formula	case	theory	remark	shortest Ga–O bond length [Å]	length of the longest gallium–oxygen bond [Å]	length of the Ga-N bond to the adsorbed species [Å]
bare a-InGaZnO<sub>4</sub> surface	surface Ga atom (bonded to 4 O, and to N of the adsorbate; 2.0 Å below the adsorbate-free surface's top heavy atom) beside intact adsorbed Zr(NMe2)4, areal coverage of 0.86 per square nanometer	r2SCAN+rVV10	one small patch, and a learned potential made the glass; partly dissociated, with a bond stretched by over 18%	1.84	2.03	2.04